First-principles data

When ordered Sn0.375Ge0.25Si0.375 [P3m1] (P = 0.5 GPa) is calculated with HISS, the average volume per atom is 25.3 Å³ per atom.
When KIn2Cu3P2 [R-3m] (with the lattice vectors of KNa2Cu3P2) is calculated with r2SCAN, the average nearest-neighbor distance ⟨d_NN⟩ is 2.619 Å and the ⟨d⟩ from the In site to its 14 NNs is 3.154 Å.
We ran PBEsol on CuGeBiTe [R3m] (remark: without LO-TO splitting) and found that its maximum zone-center phonon frequency (no LO-TO splitting) is 220 1/cm.
We ran HSE06+BSE on PbTiF6 [Fm-3m] (on the lattice of CaTiF6) and found that its exciton binding energy (lowest direct state) is 1.236 eV and its refractive index n at 589 nm with electron-hole interaction is 1.835.
We ran LDA on TiCoPtGa [I-4m2] (P = 4 GPa) and found that its density of states within about 0.2 eV of the Fermi energy is 0.476 states/eV per atom and its average Fermi velocity is 2.139 10⁵ m/s.
We ran PET-OMat-S (machine-learned potential) on KCdP [P6_3/mmc] and found that its B_0 is 28 GPa.
When La2InCuSi2 [P-6m2] is calculated with r2SCAN+D4, the average volume per atom is 23.4 Å³ per atom.
When Al2Ga2AsSb3 [Pmm2] is calculated with PBEsol, the B_0 is 56 GPa.
When Co [R-3m] is calculated with PET-OMat-S (machine-learned potential), the lowest Γ-point phonon frequency excluding acoustic modes (imaginary reported as negative) is 122.4 1/cm.
We ran PET-MAD-S 1.6+D3(BJ) (machine-learned potential) on BSF [P3m1] and found that its enthalpy of formation is -1.66 eV per atom.
When Ca2Ti2SnO8 [C2/m] is calculated with HSE06, the average volume per atom is 12.9 Å³ per atom.
We ran MS-B86bl on ordered AlP0.8As0.2 [I-4m2] (uniaxially strained by -3.6% along [100]) and found that its average volume per atom is 20.9 Å³ per atom.